Calculated properties

With mBJ, we obtain for the point defect Se_P (next to 4 Al) in GaAl4P5 [I-4, no. 82] (20% Se) a calculated max. energy gap near EF of 2.507 eV and a calculated energy gap between occupied and unoccupied states of 0.000 eV.